S-doped cubic BN (F-43m) with 6.25% of the N sites substituted (5.3×10²¹ cm⁻³) (without spin-orbit coupling, periodic arrangement of neutral dopant atoms, undoped bulk r2SCAN cell dimensions) was studied in HSE06 on r²SCAN geometries (remark: not checked against measurements), where its mean E − E_VBM of the S d level in the CB equals 8.46 eV, its lower edge of the resonant S d level in the CB with respect to the VBM equals 8.26 eV, its upper edge of the S d level in the conduction band relative to the VBM equals 8.74 eV, its degree of filling of the S d-derived band lying in the conduction band equals 0.0 % and its S site-projected character of the CB-resonant S d state equals 33 %.